DFT results

We ran PBEsol on HSE06 geometries on an oxygen–vacancy defect pair (Oᵢ–V_Si) in beta-Si₃N₄ (charge +3, spin 1/2, about C1 symmetry, nucleus: N with 1 N at 1.36 Å and 2 Si at 1.77 to 1.83 Å, 1.36 Å from the atom with the most spin) and found that its isotropic ¹⁴N hyperfine coupling a is 2.41 MHz, its axial ¹⁴N hyperfine coupling b (A∥ = a + 2b) is 6.36 MHz, its quadrupole coupling eQVzz/h of ¹⁴N is 5.36 MHz and its net spin on the atom (in its Voronoi cell) is 0.121 electrons. We ran DFT-HSE06 on oxygen substituting for nitrogen (O_N) in cubic BN (charge 0, spin 1/2, about Td symmetry, nucleus: N with 4 B at 1.56 Å, 2.92 Å from the atom with the most spin, mean of 24 alike) (remark: this charge is never the stable one; may not be the lowest state of this charge; not fully relaxed; the cell is far too small for this state) and found that its isotropic ¹⁴N hyperfine coupling a is 1.61 MHz, its axial ¹⁴N hyperfine coupling b (A∥ = a + 2b) is -0.04 MHz, its quadrupole coupling eQVzz/h of ¹⁴N is 0.05 MHz, its net spin on the atom (in its Voronoi cell) is 0.002 electrons and its net p spin on the atom (in its PAW sphere) is -0.001 electrons. When Sb on N's site in wurtzite GaN (P63mc) (charge +1, spin 1/2, about C1 symmetry, nucleus: N with 4 Ga at 1.91 to 1.98 Å, 3.26 Å from the atom with the most spin) is calculated with r²SCAN on HSE06 geometries (remark: in a test radical the isotropic part was over 25% off the all-electron value), the isotropic ¹⁴N hyperfine coupling a is 12.6 MHz and the axial ¹⁴N hyperfine coupling b (A∥ = a + 2b) is 4.66 MHz. When Ge on N's site in wurtzite AlN (P63mc) (charge +1, spin 1, about Cs symmetry, nucleus: N with 4 Al at 1.86 to 1.90 Å, 3.05 Å from the atom with the most spin, mean of 2 alike) is calculated with DD-PBE0 on HSE06 geometries, the isotropic ¹⁴N hyperfine coupling a is 8.28 MHz, the axial ¹⁴N hyperfine coupling b (A∥ = a + 2b) is 2.23 MHz, the quadrupole coupling eQVzz/h of ¹⁴N is 0.29 MHz and the net spin on the atom (in its Voronoi cell) is 0.087 electrons. We ran DD-PBE0 on HSE06 geometries on a hydrogen–vacancy defect pair (Hᵢ–V_Si) in sinoite (Si₂N₂O) (charge -2, spin 1/2, about C1 symmetry, nucleus: N with 2 Si at 1.62 to 1.63 Å, 3.09 Å from the atom with the most spin) and found that its isotropic ¹⁴N hyperfine coupling a is 10.6 MHz, its axial ¹⁴N hyperfine coupling b (A∥ = a + 2b) is 1.76 MHz, its quadrupole coupling eQVzz/h of ¹⁴N is -1.13 MHz and its net spin on the atom (in its Voronoi cell) is 0.034 electrons.